Simulation summary

Ba2Sr4Bi3O2 [I4/mmm] | SCAN+rVV10 | mean density of states in a window of roughly ±0.4 eV centred on EF: 0.581 states/eV per atom